Crystal	System	Functional	Remark	Top optical phonon [cm-1]
rocksalt InTe	at a pressure of 1 GPa	PBE+D3(BJ)	without LO-TO splitting	97